According to optB88-vdW, Y4PdAg2Ga (R-3m) (remark: doubtful: it includes the strain energy of another functional's geometry) has an E_form of -0.60 eV/atom.
At the r2SCAN level, In3AlSb2As2 (Amm2) shows an E_form of -0.30 eV/atom.
According to HSE06, CsMgAgS2 (Cmme) has an E_form of -1.13 eV/atom.
At the r2SCAN level, Zn2SnPbAs2Sb2 (C2) shows an E_form of -0.11 eV/atom.